{"compound": "NbTiN₂", "space_group": "Pmc2₁, no. 26", "method": "PBEsol", "near-Fermi-level density of states (DOS, window half-width ≈ 0.2 eV) [states/eV per atom]": 0.596, "polycrystalline shear modulus in the Voigt-Reuss-Hill approximation [GPa]": 186.6, "Hill-averaged Young's modulus [GPa]": 463.8, "ν_H": 0.243, "polycrystalline longitudinal elastic wave velocity v_l [km/s]": 8.895, "polycrystalline transverse sound velocity [km/s]": 5.182}
{"compound": "Sr₂LaNi", "space_group": "P4mm, no. 99", "system": "constrained to the Ca₂LaNi lattice", "method": "HSE06", "near-Fermi-level density of states (DOS, window half-width ≈ 0.2 eV) [states/eV per atom]": 0.760, "mean Fermi velocity ⟨v_F⟩ [10⁵ m/s]": 3.022}
{"compound": "Ru₂Al₃", "space_group": "I4/mmm, no. 139", "method": "r2SCAN", "near-Fermi-level density of states (DOS, window half-width ≈ 0.2 eV) [states/eV per atom]": 0.239, "intraband plasma frequency ω_p (isotropic average) [eV]": 4.421, "intraband plasma frequency ω_p (E ∥ ab) [eV]": 4.956, "Drude ħω_p (c-axis component) [eV]": 3.086, "ρ × λ (directional average) [10⁻¹⁶ Ω m²]": 16.90, "ρ_0λ within the basal plane [10⁻¹⁶ Ω m²]": 13.75}
{"compound": "GaSnSbTe4", "space_group": "R3m", "method": "r2SCAN+rVV10", "near-Fermi-level density of states (DOS, window half-width ≈ 0.2 eV) [states/eV per atom]": 0.342}
{"compound": "HfTaNi₄Si₄", "space_group": "Cmmm, no. 65", "system": "P = 20 GPa", "method": "optPBE-vdW", "near-Fermi-level density of states (DOS, window half-width ≈ 0.2 eV) [states/eV per atom]": 0.529}
{"compound": "SnPt₂Se₆", "space_group": "P3̄m1, no. 164", "system": "P = 8 GPa", "method": "LDA", "near-Fermi-level density of states (DOS, window half-width ≈ 0.2 eV) [states/eV per atom]": 0.241}
{"compound": "CaAg₃Ga₂", "space_group": "Cmmm, no. 65", "method": "r2SCAN", "near-Fermi-level density of states (DOS, window half-width ≈ 0.2 eV) [states/eV per atom]": 0.325, "intraband plasma frequency ω_p (isotropic average) [eV]": 6.021, "ρ × λ (directional average) [10⁻¹⁶ Ω m²]": 12.97}
{"compound": "NaRhF₆", "space_group": "R3̄, no. 148", "method": "PBEsol", "near-Fermi-level density of states (DOS, window half-width ≈ 0.2 eV) [states/eV per atom]": 0.918, "degree of spin polarisation around E_F [%]": -100, "highest spin magnetic moment among all atomic sites [μ_B]": 1.033}